Calculated properties

With r2SCAN meta-GGA, we obtain for TiNiSi-type TiPtGe a density ρ of 11.22 g/cm^3, a cohesive energy of the solid of 5.59 eV/atom and an electronic DOS g(EF) of 0.124 per eV per atom.
Calculations on RbK2In3O6 (P-3m1) with r2SCAN meta-GGA yield a density ρ of 5.64 g/cm^3, a decomposition energy (negative if stable) of 0 meV per atom and a cohesive energy of the solid of 4.01 eV/atom.
With r2SCAN+rVV10, we obtain for CdTa₂F₁₂ (P1̄, No. 2) a density ρ of 5.54 g/cm^3, a decomposition energy (negative if stable) of -17 meV per atom and a cohesive energy of the solid of 5.19 eV/atom.
With r2SCAN meta-GGA, we obtain for LaTi₇N₈ (Fm3̄m, No. 225) a density ρ of 5.78 g/cm^3, a cohesive energy of the solid of 6.35 eV/atom and an electronic DOS g(EF) of 0.445 per eV per atom.
With r2SCAN meta-GGA, we obtain for SrLaSc₃RuSn₂ (P4mm, No. 99) a density ρ of 5.40 g/cm^3, a decomposition energy (negative if stable) of 2 meV per atom, a cohesive energy of the solid of 4.56 eV/atom and an electronic DOS g(EF) of 0.34 per eV per atom.
In experiments on Ga2S3 (Cc), the density is 3.65 g/cm³ (298 K) and the cohesive energy is 3.92 eV per atom (heats of formation). With r2SCAN+rVV10, we obtain for gallium(III) sulfide (R3̄m, No. 166) a density ρ of 4.15 g/cm^3, a decomposition energy (negative if stable) of 144 meV per atom and a cohesive energy of the solid of 3.73 eV/atom.
Calculations on Ti47NiBeGe47 (Pm) with r2SCAN meta-GGA yield a density ρ of 6.26 g/cm^3, a decomposition energy (negative if stable) of 60 meV per atom, a cohesive energy of the solid of 4.88 eV/atom and an electronic DOS g(EF) of 0.38 per eV per atom.
Calculations on CdBeSe2 (P41212) with r2SCAN+rVV10 yield a density ρ of 5.09 g/cm^3, a decomposition energy (negative if stable) of 78 meV per atom and a cohesive energy of the solid of 3.41 eV/atom.
Calculations on Zr₂SiSe (Cmcm, No. 63) with r2SCAN meta-GGA yield a density ρ of 6.31 g/cm^3, a decomposition energy (negative if stable) of 42 meV per atom, a cohesive energy of the solid of 5.86 eV/atom and an electronic DOS g(EF) of 0.44 per eV per atom.
Calculations on CsLi2Bi (R-3m) with r2SCAN+rVV10 yield a density ρ of 4.41 g/cm^3, a decomposition energy (negative if stable) of 6 meV per atom and a cohesive energy of the solid of 2.25 eV/atom.
Calculations on ZrNb₆Al₅ (P6/mmm, No. 191) with r2SCAN meta-GGA yield a density ρ of 6.23 g/cm^3, a decomposition energy (negative if stable) of 187 meV per atom, a cohesive energy of the solid of 5.41 eV/atom and an electronic DOS g(EF) of 0.48 per eV per atom.
With r2SCAN meta-GGA, we obtain for Ag₃NbSe₄ (P4̄3m, No. 215) a density ρ of 5.09 g/cm^3, a decomposition energy (negative if stable) of -41 meV per atom and a cohesive energy of the solid of 3.64 eV/atom.
Calculations on eta-Nb₃Cr₃C with r2SCAN meta-GGA yield a density ρ of 7.81 g/cm^3, a decomposition energy (negative if stable) of 139 meV per atom, a cohesive energy of the solid of 5.45 eV/atom and an electronic DOS g(EF) of 0.19 per eV per atom.
With r2SCAN meta-GGA, we obtain for KTi₂Ta₄Bi₂ (I4/mmm, No. 139) a density ρ of 10.86 g/cm^3, a decomposition energy (negative if stable) of 40 meV per atom, a cohesive energy of the solid of 5.34 eV/atom and an electronic DOS g(EF) of 0.83 per eV per atom.
Calculations on AgCu₂SbSe₄ (I4̄2m, No. 121) with r2SCAN+rVV10 yield a density ρ of 5.87 g/cm^3, a decomposition energy (negative if stable) of 25 meV per atom, a cohesive energy of the solid of 3.30 eV/atom and an electronic DOS g(EF) of 0.05 per eV per atom.
Calculations on double perovskite Pb₂MgTeO₆ (R3̄, No. 148) with r2SCAN+rVV10 yield a density ρ of 8.73 g/cm^3, a decomposition energy (negative if stable) of -16 meV per atom and a cohesive energy of the solid of 4.44 eV/atom.
Calculations on NaCaSbO₄ (P2₁/c, No. 14) with r2SCAN meta-GGA yield a density ρ of 4.53 g/cm^3, a decomposition energy (negative if stable) of 21 meV per atom and a cohesive energy of the solid of 4.67 eV/atom.
With r2SCAN meta-GGA, we obtain for Mn9Fe11Ge12 (Amm2) a density ρ of 7.68 g/cm^3, a decomposition energy (negative if stable) of 50 meV per atom, a cohesive energy of the solid of 4.06 eV/atom and an electronic DOS g(EF) of 0.42 per eV per atom.
With r2SCAN meta-GGA, we obtain for NiCrO₂ (P2₁/m, No. 11) a density ρ of 5.50 g/cm^3, a decomposition energy (negative if stable) of 106 meV per atom and a cohesive energy of the solid of 5.16 eV/atom.
Calculations on NaTa₃N₄ (P6₃/mmc, No. 194) (spin-restricted) with r2SCAN meta-GGA yield a density ρ of 11.52 g/cm^3, a cohesive energy of the solid of 6.55 eV/atom and an electronic DOS g(EF) of 0.695 per eV per atom.
Calculations on Cs₂ZnHfS₄ (Fddd, No. 70) with r2SCAN+rVV10 yield a density ρ of 4.21 g/cm^3, a decomposition energy (negative if stable) of 52 meV per atom and a cohesive energy of the solid of 4.31 eV/atom.
Calculations on lithium vanadyl silicate (P4/nmm, No. 129) with r2SCAN meta-GGA yield a density ρ of 3.21 g/cm^3, a decomposition energy (negative if stable) of -7 meV per atom and a cohesive energy of the solid of 5.69 eV/atom.
Calculations on K2V(PO4)2 (P-3) with r2SCAN+U yield a density ρ of 2.80 g/cm^3.
Calculations on Cu₃SeCl₂ (Imm2, No. 44) with r2SCAN meta-GGA yield a density ρ of 4.75 g/cm^3, a decomposition energy (negative if stable) of 38 meV per atom, a cohesive energy of the solid of 3.25 eV/atom and an electronic DOS g(EF) of 0.51 per eV per atom.
Calculations on Mg3FeO4 (Pm-3m) with r2SCAN meta-GGA yield a density ρ of 4.21 g/cm^3, a decomposition energy (negative if stable) of 73 meV per atom and a cohesive energy of the solid of 5.16 eV/atom.
Calculations on VAlB₄ (Cmcm, No. 63) with r2SCAN meta-GGA yield a density ρ of 4.12 g/cm^3, a decomposition energy (negative if stable) of 3 meV per atom and an electronic DOS g(EF) of 0.03 per eV per atom.
Calculations on HfW₇N₁₂ (P3̄1m, No. 162) with r2SCAN meta-GGA yield a density ρ of 12.05 g/cm^3, a decomposition energy (negative if stable) of 24 meV per atom, a cohesive energy of the solid of 6.69 eV/atom and an electronic DOS g(EF) of 0.15 per eV per atom.
With r2SCAN meta-GGA, we obtain for Pr₂Co₃Ge₅ (Ibam, No. 72) a density ρ of 7.97 g/cm^3, a decomposition energy (negative if stable) of 11 meV per atom and an electronic DOS g(EF) of 0.52 per eV per atom.
Calculations on LuPSe (Pnma) with r2SCAN meta-GGA yield a density ρ of 7.87 g/cm^3, a decomposition energy (negative if stable) of 44 meV per atom, a cohesive energy of the solid of 4.93 eV/atom and an electronic DOS g(EF) of 0.01 per eV per atom.
Calculations on CsNaCa₂Re₂O₁₀ (P2₁/m, No. 11) with r2SCAN meta-GGA yield a density ρ of 5.02 g/cm^3, a decomposition energy (negative if stable) of 29 meV per atom and a cohesive energy of the solid of 5.41 eV/atom.
Calculations on CsTaS₃ (Cmc2₁, No. 36) with r2SCAN+rVV10 yield a density ρ of 4.94 g/cm^3, a decomposition energy (negative if stable) of -41 meV per atom and a cohesive energy of the solid of 5.04 eV/atom.
When Fe (Im-3m) is measured, the cohesive energy is 416.3 kJ/mol, or 4.315 eV per atom (298 K). When Fe (bcc, Im-3m) is measured, the density is 7.88 g/cm³ (298 K). Calculations on Fe (Fmmm) with r2SCAN meta-GGA yield a density ρ of 7.54 g/cm^3, a decomposition energy (negative if stable) of 103 meV per atom, a cohesive energy of the solid of 4.56 eV/atom and an electronic DOS g(EF) of 0.70 per eV per atom.